tetragonal Co$_6$HfZr$_2$Si$_6$ [I4/mmm] was studied in DFT (PBEsol), where its bulk modulus K equals 202 GPa.